scalar-relativistic r2SCAN run on two-atom system of uncharged Si and K in free space, lowest electronic state identified finished: highest occupied orbital energy (0.45 Å apart) = -6.69 eV, highest occupied orbital energy (0.5 Å apart) = -6.18 eV, highest occupied orbital energy (0.6 Å apart) = -4.21 eV, highest occupied orbital energy (0.7 Å apart) = -2.90 eV, highest occupied orbital energy (0.8 Å apart) = -3.16 eV, highest occupied orbital energy (0.9 Å apart) = -3.35 eV
scalar-relativistic r2SCAN run on two-atom system of uncharged Ti and Ag in free space, lowest electronic state identified finished: highest occupied orbital energy (0.6 Å apart) = -3.33 eV, highest occupied orbital energy (0.7 Å apart) = -3.79 eV, highest occupied orbital energy (0.8 Å apart) = -3.92 eV, highest occupied orbital energy (0.9 Å apart) = -4.08 eV, highest occupied orbital energy (1 Å apart) = -4.14 eV, highest occupied orbital energy (1.1 Å apart) = -4.09 eV
scalar-relativistic r2SCAN run on two-atom system of uncharged V and Os in free space, lowest electronic state identified finished: highest occupied orbital energy (0.7 Å apart) = -3.42 eV, highest occupied orbital energy (0.8 Å apart) = -3.09 eV, highest occupied orbital energy (0.9 Å apart) = -3.12 eV, highest occupied orbital energy (1 Å apart) = -3.20 eV, highest occupied orbital energy (1.1 Å apart) = -3.22 eV, highest occupied orbital energy (1.2 Å apart) = -3.17 eV
scalar-relativistic r2SCAN run on two-atom system of uncharged Al and P in free space, lowest electronic state identified finished: highest occupied orbital energy (0.125 Å apart) = -3.94 eV, highest occupied orbital energy (0.15 Å apart) = -4.28 eV, highest occupied orbital energy (0.2 Å apart) = -5.04 eV, highest occupied orbital energy (0.25 Å apart) = -5.70 eV, highest occupied orbital energy (0.3 Å apart) = -6.07 eV, highest occupied orbital energy (0.35 Å apart) = -5.07 eV
scalar-relativistic r2SCAN run on two-atom system of uncharged Ge and Mo in free space, lowest electronic state identified finished: highest occupied orbital energy (2.2 Å apart) = -4.72 eV
scalar-relativistic r2SCAN run on two-atom system of uncharged Ag and Lu in free space, lowest electronic state identified finished: highest occupied orbital energy (1.5 Å apart) = -3.65 eV, highest occupied orbital energy (1.6 Å apart) = -3.46 eV, highest occupied orbital energy (1.8 Å apart) = -3.65 eV, highest occupied orbital energy (2 Å apart) = -3.71 eV, highest occupied orbital energy (2.2 Å apart) = -3.78 eV, highest occupied orbital energy (2.4 Å apart) = -3.84 eV
scalar-relativistic r2SCAN run on two-atom system of uncharged Ar and Y in free space, lowest electronic state identified finished: highest occupied orbital energy (0.25 Å apart) = -3.58 eV, highest occupied orbital energy (0.3 Å apart) = -3.54 eV, highest occupied orbital energy (0.35 Å apart) = -3.17 eV, highest occupied orbital energy (0.4 Å apart) = -2.99 eV, highest occupied orbital energy (0.45 Å apart) = -2.74 eV, highest occupied orbital energy (0.5 Å apart) = -2.78 eV
scalar-relativistic r2SCAN run on two-atom system of uncharged Mg and P in free space, lowest electronic state identified finished: highest occupied orbital energy (0.9 Å apart) = -6.15 eV, highest occupied orbital energy (1 Å apart) = -6.01 eV, highest occupied orbital energy (1.1 Å apart) = -5.92 eV, highest occupied orbital energy (1.2 Å apart) = -5.91 eV, highest occupied orbital energy (1.3 Å apart) = -5.88 eV, highest occupied orbital energy (1.4 Å apart) = -5.54 eV
scalar-relativistic r2SCAN run on two-atom system of uncharged Mg and Sc in free space, lowest electronic state identified finished: highest occupied orbital energy (1 Å apart) = -2.61 eV, highest occupied orbital energy (1.1 Å apart) = -2.82 eV, highest occupied orbital energy (1.2 Å apart) = -2.78 eV, highest occupied orbital energy (1.3 Å apart) = -2.61 eV, highest occupied orbital energy (1.4 Å apart) = -2.52 eV, highest occupied orbital energy (1.5 Å apart) = -2.61 eV
scalar-relativistic r2SCAN run on two-atom system of uncharged Ne and Sc in free space, lowest electronic state identified finished: highest occupied orbital energy (0.4 Å apart) = -4.22 eV, highest occupied orbital energy (0.45 Å apart) = -4.17 eV, highest occupied orbital energy (0.5 Å apart) = -4.05 eV, highest occupied orbital energy (0.6 Å apart) = -3.72 eV, highest occupied orbital energy (0.7 Å apart) = -2.96 eV, highest occupied orbital energy (0.8 Å apart) = -2.45 eV
scalar-relativistic r2SCAN run on two-atom system of uncharged K and Ti in free space, lowest electronic state identified finished: highest occupied orbital energy (1.8 Å apart) = -2.97 eV, highest occupied orbital energy (2 Å apart) = -3.01 eV, highest occupied orbital energy (2.2 Å apart) = -3.00 eV, highest occupied orbital energy (2.4 Å apart) = -2.97 eV, highest occupied orbital energy (2.6 Å apart) = -2.76 eV, highest occupied orbital energy (2.8 Å apart) = -2.57 eV
scalar-relativistic r2SCAN run on an isolated pair of neutral Li and F atoms, lowest electronic state found finished: highest occupied orbital energy (0.6 Å apart) = -3.87 eV, highest occupied orbital energy (0.7 Å apart) = -3.87 eV, highest occupied orbital energy (0.8 Å apart) = -4.65 eV, highest occupied orbital energy (0.9 Å apart) = -5.62 eV, highest occupied orbital energy (1 Å apart) = -6.37 eV, highest occupied orbital energy (1.1 Å apart) = -6.80 eV
scalar-relativistic r2SCAN run on an isolated pair of neutral As and Zr atoms, lowest electronic state found finished: highest occupied orbital energy (0.3 Å apart) = -3.38 eV, highest occupied orbital energy (0.35 Å apart) = -3.01 eV, highest occupied orbital energy (0.4 Å apart) = -3.23 eV, highest occupied orbital energy (0.45 Å apart) = -2.98 eV, highest occupied orbital energy (0.5 Å apart) = -3.64 eV, highest occupied orbital energy (0.6 Å apart) = -4.81 eV
scalar-relativistic r2SCAN run on two-atom system of uncharged F and Kr in free space, lowest electronic state identified finished: highest occupied orbital energy (0.15 Å apart) = -4.49 eV, highest occupied orbital energy (0.2 Å apart) = -4.44 eV, highest occupied orbital energy (0.25 Å apart) = -3.76 eV, highest occupied orbital energy (0.3 Å apart) = -3.76 eV, highest occupied orbital energy (0.35 Å apart) = -3.91 eV, highest occupied orbital energy (0.4 Å apart) = -4.25 eV
scalar-relativistic r2SCAN run on two-atom system of uncharged Cr and Y in free space, lowest electronic state identified finished: highest occupied orbital energy (2 Å apart) = -3.47 eV, highest occupied orbital energy (2.2 Å apart) = -3.12 eV
scalar-relativistic r2SCAN run on two-atom system of uncharged Co and Se in free space, lowest electronic state identified finished: highest occupied orbital energy (0.25 Å apart) = -5.79 eV, highest occupied orbital energy (0.3 Å apart) = -5.96 eV, highest occupied orbital energy (0.35 Å apart) = -3.46 eV, highest occupied orbital energy (0.4 Å apart) = -2.68 eV, highest occupied orbital energy (0.45 Å apart) = -3.19 eV, highest occupied orbital energy (0.5 Å apart) = -3.52 eV
scalar-relativistic r2SCAN run on two-atom system of uncharged In and I in free space, lowest electronic state identified finished: highest occupied orbital energy (1.4 Å apart) = -3.97 eV, highest occupied orbital energy (1.5 Å apart) = -4.14 eV, highest occupied orbital energy (1.6 Å apart) = -4.30 eV, highest occupied orbital energy (1.8 Å apart) = -4.63 eV, highest occupied orbital energy (2 Å apart) = -5.01 eV, highest occupied orbital energy (2.2 Å apart) = -5.40 eV
scalar-relativistic r2SCAN run on an isolated pair of neutral Na and Xe atoms, lowest electronic state found finished: highest occupied orbital energy (1.2 Å apart) = -2.53 eV, highest occupied orbital energy (1.3 Å apart) = -2.57 eV, highest occupied orbital energy (1.4 Å apart) = -2.61 eV, highest occupied orbital energy (1.5 Å apart) = -2.63 eV, highest occupied orbital energy (1.6 Å apart) = -2.63 eV, highest occupied orbital energy (1.8 Å apart) = -2.59 eV
scalar-relativistic r2SCAN run on two-atom system of uncharged Cr and Pb in free space, lowest electronic state identified finished: highest occupied orbital energy (2.2 Å apart) = -4.15 eV, highest occupied orbital energy (2.4 Å apart) = -4.14 eV
scalar-relativistic r2SCAN run on an isolated pair of neutral Cs and Tl atoms, lowest electronic state found finished: highest occupied orbital energy (2.6 Å apart) = -2.55 eV, highest occupied orbital energy (2.8 Å apart) = -2.45 eV, highest occupied orbital energy (3 Å apart) = -2.36 eV
scalar-relativistic r2SCAN run on two-atom system of uncharged Ge and Zr in free space, lowest electronic state identified finished: highest occupied orbital energy (1.3 Å apart) = -3.76 eV, highest occupied orbital energy (1.4 Å apart) = -3.76 eV, highest occupied orbital energy (1.5 Å apart) = -3.62 eV, highest occupied orbital energy (1.6 Å apart) = -3.35 eV, highest occupied orbital energy (1.8 Å apart) = -4.15 eV, highest occupied orbital energy (2 Å apart) = -4.23 eV
scalar-relativistic r2SCAN run on an isolated pair of neutral Al and Ag atoms, lowest electronic state found finished: highest occupied orbital energy (1.1 Å apart) = -4.40 eV, highest occupied orbital energy (1.2 Å apart) = -4.14 eV, highest occupied orbital energy (1.3 Å apart) = -3.97 eV, highest occupied orbital energy (1.4 Å apart) = -3.85 eV, highest occupied orbital energy (1.5 Å apart) = -4.14 eV, highest occupied orbital energy (1.6 Å apart) = -4.20 eV
scalar-relativistic r2SCAN run on two-atom system of uncharged Xe and Hf in free space, lowest electronic state identified finished: highest occupied orbital energy (0.9 Å apart) = -3.96 eV, highest occupied orbital energy (1 Å apart) = -4.15 eV, highest occupied orbital energy (1.1 Å apart) = -4.40 eV, highest occupied orbital energy (1.2 Å apart) = -3.71 eV, highest occupied orbital energy (1.3 Å apart) = -3.46 eV, highest occupied orbital energy (1.4 Å apart) = -3.23 eV
scalar-relativistic r2SCAN run on two-atom system of uncharged He and Br in free space, lowest electronic state identified finished: highest occupied orbital energy (0.7 Å apart) = -2.80 eV, highest occupied orbital energy (0.8 Å apart) = -2.74 eV, highest occupied orbital energy (0.9 Å apart) = -2.59 eV, highest occupied orbital energy (1 Å apart) = -2.18 eV, highest occupied orbital energy (1.1 Å apart) = -2.63 eV, highest occupied orbital energy (1.2 Å apart) = -3.54 eV